Computed values

crystal & space group & case & method & remark & result \\
\hline
iron-doped HfO$_{2}$ in the polar Pca2_1 phase, Fe on 6.25% of cation sites with compensating V_O on 1.56% of O sites & - & stress-free, one Hf$_{30}$Fe$_{2}$O$_{63}$ SQS, homogeneous ferroelectric reversal, oxygen shifting across the cation planes via the Pbcm phase & LDA & not checked against measurements & switching barrier 147.1 meV per formula unit; energy of the reversed state relative to the start, with the dopants left in place 3.2 meV per formula unit; spontaneous polarization (half the charge switched along c) 67.6 μC/cm² \\
AlN:B (16.7 cat%), layered hexagonal structure with the layers fixed flat & - & Al$_{40}$B$_{8}$N$_{48}$ SQS supercell, one configuration, coherent with wurtzite (0001) at 0% biaxial strain & HSE06 on r²SCAN+rVV10 geometries & not checked against measurements & energy relative to the wurtzite film 360.9 meV per formula unit \\
oxygen vacancy in amorphous indium–gallium–zinc oxide (In:Ga:Zn atomic ratio 1:1:2) & - & 162-atom model no. 3 & HSE & a learned potential made the glass; not checked against measurements & long-range migration barrier from the deepest site (charge +2) 1.63 eV \\
bare α-quartz SiO2(0001), closed by siloxane bridges & - & etch step (*O)4Si + HF(g) + HF(g) → (*O)3SiF + *OH + HF(g) (HF breaking the Si-O back bond, with a second HF as the proton's relay), 1.44 nm² cell & HSE06-D3(BJ)//r²SCAN+rVV10 & r2SCAN+rVV10 missed its lab check on barriers; a higher saddle may lie on the way; a lower path may exist & activation barrier (from the adsorbed state) 3.15 eV; transition-state energy (relative to the separated reactants) 2.55 eV; reverse barrier (from the adsorbed products) 3.13 eV \\
monoclinic HfO$_{2}$ & - & interstitial H atom paired with N at the O position, charge -1, spin 1/2, on the O site with 3 Hf at a mean 2.08 Å, about C1 symmetry, nucleus: Hf with 7 O at 2.06 to 2.24 Å, 3.38 Å from the atom with the most spin & DD-PBE0 on HSE06 geometries & hardly checked against measurements for such a metal; this charge is never the stable one; the orbital term is left out, and may be large; the isotropic part lacks core polarization & isotropic ¹⁷⁷Hf hyperfine coupling a 16.4 MHz; axial ¹⁷⁷Hf hyperfine coupling b (A∥ = a + 2b) -0.97 MHz \\
amorphous InGaZnO4 of low density (4.75 g/cm³) & - & 96 O atoms, defect-free, quenched sample 4 & r²SCAN & not checked against measurements; a learned potential made the glass & mean initial-state O 1s binding-energy shift (of the 11 bonded to 2 Ga and 1 Zn, relative to the mean of all) -0.11 eV; mean initial-state O 1s binding-energy shift (of the 5 bonded to 1 Ga and 2 Zn, relative to the mean of all) -0.11 eV; mean initial-state O 1s binding-energy shift (of the 10 bonded to 2 In and 1 Ga, relative to the mean of all) -0.02 eV; mean initial-state O 1s binding-energy shift (of the 8 bonded to 2 In, 1 Ga and 1 Zn, relative to the mean of all) 0.42 eV; mean initial-state O 1s binding-energy shift (of the 9 bonded to 2 In and 1 Zn, relative to the mean of all) -0.16 eV; mean initial-state O 1s binding-energy shift (of the 3 bonded to 2 In and 2 Zn, relative to the mean of all) -0.03 eV \\
the gas-phase dissociative ionization e⁻ + W(C2H4)(CO)5 → W(C2H4)(CO)4⁺ + CO + 2 e⁻ & - & - & PBE0-D3(BJ)//ωB97X-D3(BJ) & not checked against measurements & thermochemical threshold energy at 0 K 9.52 eV \\
gaseous Re(OMe)⁺ & - & sextet, cation of: methoxorhenium & ωB97X-D3(BJ) & - & zero-point energy 1.127 eV; lowest harmonic wavenumber 59 cm-1; highest harmonic wavenumber 3193 cm-1 \\
wurtzite AlN co-doped with Mg (16.7% of cation sites) and Zr (16.7% of cation sites) & - & relaxed lattice parameters and positions (zero stress), one Al$_{32}$Mg$_{8}$Zr$_{8}$N$_{48}$ SQS, no configurational averaging & r²SCAN+rVV10 & - & mean Bader charge of Al 2.49 e; mean Bader charge of Mg 1.69 e; mean Bader charge of Zr 2.29 e; mean Bader charge of N -2.33 e \\
C$_{2}$H$_{5}$ overlayer on Ni(111) & - & slab cell with a surface area of 0.85 nm² & optB88-vdW//rev-vdW-DF2 & not checked against measurements & mean formation energy per adsorbate (8.3 per nm², against CH4(g) and H2(g)) 1.56 eV \\
WClBr⁺ formation from gas-phase WClBr$_{2}$ (e⁻ + WClBr$_{2}$ → WClBr⁺ + Br + 2e⁻) & - & - & B2GP-PLYP-D3(BJ)//ωB97X-D3(BJ) & not checked against measurements & thermochemical threshold energy at 0 K 11.75 eV \\
cubic AlAs & - & Ta at the Al position & HSE & - & highest stable charge 2 e; lowest stable charge 0.00 e \\
oxygen interstitial (O_i) in amorphous In$_{2}$O$_{3}$ & - & at a site where it rests at charge 0 as a peroxide ion, with O bonded to In at 2.16 Å, In at 2.22 Å, and O bonded to In at 2.11 Å, In at 2.33 Å, In at 2.53 Å, Fermi level at the conduction band minimum, against ½O2 & HISS & a learned potential made the glass; not checked against measurements, and a related check on crystals missed; a single hole may be bound too weakly; one site in one model & formation energy (charge -1) 0.59 eV \\
hexagonal BN & - & O at the N position, at the measured lattice, charge 0, spin 1/2, about Cs symmetry, nucleus: N with 3 B at 1.44 Å, 3.16 Å from the atom with the most spin & DD-PBE0 on HSE06 geometries & - & isotropic ¹⁴N hyperfine coupling a 10.8 MHz; axial ¹⁴N hyperfine coupling b (A∥ = a + 2b) 1.57 MHz; quadrupole coupling eQVzz/h of ¹⁴N -0.23 MHz; net spin on the atom (in its Voronoi cell) 0.043 electrons \\
isolated Bi atom on free-standing monolayer h-BN with a tetravacancy (one N and its 3 neighbours removed) whose 6 rim sites are occupied by O & - & at the highest point of the minimum-energy path through the sheet & r²SCAN+rVV10 & - & distance from the sheet's mid-plane 0.10 Å; Bader charge of Bi 0.54 e; Hirshfeld moment of Bi 0.22 μB; net spin moment 1 μB; shortest Bi-O distance 2.57 Å; shortest Bi-B distance 2.96 Å \\
aqueous-phase Ge–Si bond scission in the SiGe model cluster GeH$_{2}$(SiH$_{3}$)-SiH$_{3}$ by H2O with the assistance of F⁻ & - & extra explicit H2O: 3, etchant: 1 mol/L, pathway: direct, no adduct & ωB97M-V/C-PCM//B3LYP-D4 & this method missed its lab check; the change with temperature is unreliable; rough, as its top isn't a saddle; ωB97M-V's barriers for Ge and SiGe are far above those from measured etch rates & log10 of the Eyring rate per bond in s⁻¹ (80 °C, 1 mol/L of etchant) -13.3 \\
rhombohedral LaAlO3 & R-3c & N on O's site, in its lowest form at each charge & HSE & rough, as the host's stress is far from linear; the supercell may bias an open shell's anisotropy; not checked against measurements & transition level above the valence band top at a hydrostatic volume change of -1.5% (0/-1) 1.959 eV; transition level above the valence band top at a hydrostatic volume change of +1.5% (0/-1) 1.943 eV; transition level above the valence band top at +2% biaxial strain in the (001) plane (0/-1) 1.891 eV; transition level above the valence band top at -1% strain under uniaxial stress along [100] in the most favourable orientation (0/-1) 1.865 eV; transition level above the valence band top at +1% strain under uniaxial stress along [100] in the most favourable orientation (0/-1) 1.935 eV \\
Pd$_{2}$Ta & Immm & (001)-oriented single crystal, current in the (001) plane at 90° to [100], completely diffuse boundary scattering at the surfaces & r²SCAN + a Boltzmann size-effect model & not checked against measurements; its bulk resistivity comes from a calculation that missed its lab check & thin-film resistivity at 295 K (5 nm thick) 19.5 μΩ cm; thin-film resistivity at 295 K (10 nm thick) 16.1 μΩ cm; thin-film resistivity at 295 K (20 nm thick) 14.2 μΩ cm \\
Me-amd loss from adsorbed Al(Me-amd)Cl2, giving AlCl2* + Me-amd*, on Al/Sc-terminated Al3Sc(111) & - & Me-amd: N,N'-dimethylacetamidinate & RPBE//rev-vdW-DF2 & a pose with a barely broken bond is lower & activation barrier from the adsorbed reactant 0.46 eV \\
β-Si$_{3}$N$_{4}$(0001) surface with 6.0 NH$_{2}$ and 6.0 NH groups per nm² & - & etch step (*N)SiF3 + PF5(g) → *N(PF4) + SiF4(g) (PF5 breaking the last Si-N back bond; once the site has reacted with 2 HF; the site also has a dative bond), 1.50 nm² slab cell & ωB97M-V//r²SCAN+rVV10 & not checked against measurements; other bonds change too; the by-product is still bonded; the reference surface relaxed to a lower form & reaction energy (from the separated reactants to the adsorbed products, before desorption) 0.00 eV; desorption energy of the gaseous product -0.11 eV \\
wurtzite ZnO alloyed with Be at 25% of the cation sites & - & (0001) growth plane, -1% biaxial strain, disorder represented by a single quasi-random Zn$_{36}$Be$_{12}$O$_{48}$ supercell & HSE06 on r²SCAN+rVV10 geometries & this method missed its lab check & theoretical band gap (counting any defect levels) 3.4 eV \\
LiO$_{3}$Ta & R3c & LiNbO$_{3}$-type crystal, [2$\bar{1}$$\bar{1}$0] shear loading on (0001), cell otherwise free to relax & r²SCAN & - & volume change (at 1.4% shear strain) 0.0 %; volume change (at 3.5% shear strain) 0.1 %; volume change (at 7% shear strain) 0.5 %; volume change (at 10.5% shear strain) 1.3 %; volume change (at 12.2% shear strain) 1.9 %; volume change (at 14% shear strain) 2.8 % \\
amorphous 2:1:2 indium-gallium-zinc oxide & - & O atom (bonded to 2 In and 2 Ga; 3.21 Å from the defect) at interstitial H (charge +1; as a hydroxyl; nearest metals In at 2.5 Å, Zn at 2.7 Å, In at 2.8 Å, Ga at 2.9 Å and In at 3.1 Å) & r²SCAN & not checked against measurements; a learned potential made the glass; without the cell's charged background, about 0.2 eV higher per unit of positive charge; with the core hole its sign may differ & initial-state O 1s binding-energy shift (relative to its element's mean in the defect-free film) -0.02 eV; initial-state O 1s binding-energy shift (relative to the same atom without the defect) 0.08 eV \\
LaCl3(10-10) & - & reaction La* + 3 Cl* + 3 CH4(g) → La vacancy + La(CH3)3(g) + 3 HCl(g) at a top La atom (originally bonded to 8 Cl), 1.96 nm² cell & HSE06-D3(BJ)//r²SCAN+rVV10 & r2SCAN+rVV10 missed its lab check on which materials etch & overall reaction energy per atom removed 13.35 eV \\